CsAuSe2S (C2/c), neutral S vacancy, 30-atom cell, from the pure elements by SCAN+rVV10 (remark: doubtful: it includes the strain energy of another functional's geometry) -> E$_f$ 0.54 eV
ordered MoS$_{1.5}$Te$_{0.5}$ (P2/m, No. 10), neutral native Te interstitial, 24-atom cell, from the pure elements by MACE-MPA-0 (machine-learned potential) (remark: doubtful: it includes the strain energy of another functional's geometry) -> E$_f$ 2.62 eV